Simulation summary

amorphous In-Ga oxide (In:Ga = 1:5), O atom (bonded to 2 In and 1 Ga; 3.83 Å from the defect) at an O vacancy (charge +2; the missing O was bonded to 1 In and 2 Ga; nearest metals Ga at 2.2 Å, Ga at 2.4 Å, Ga at 2.8 Å, Ga at 2.8 Å and In at 2.9 Å) by r2SCAN (remark: not checked against measurements; a learned potential made the glass; without the cell's charged background, about 0.2 eV higher per unit of positive charge; with the core hole its sign may differ) -> ΔEB(O 1s, initial state) with respect to the pristine-film O average 0.25 eV, initial-state oxygen 1s core-electron binding energy minus that of the same atom without the defect 0.11 eV
amorphous In-Zn mixed oxide with a molar In-to-Zn ratio of 1:5, O atom (bonded to 1 In and 3 Zn; 2.86 Å from the defect) at an O vacancy holding two H (charge +2; as one H on metal and a hydroxyl; the missing O was bonded to 2 In and 2 Zn; nearest metals Zn at 1.8 Å, In at 2.4 Å, In at 2.4 Å, Zn at 2.8 Å and Zn at 3.6 Å) by r2SCAN (remark: such values missed their lab check; a learned potential made the glass) -> nuclear quadrupole coupling constant C_Q of ¹⁷O -3.06 MHz, asymmetry ηQ of the quadrupole coupling tensor 0.36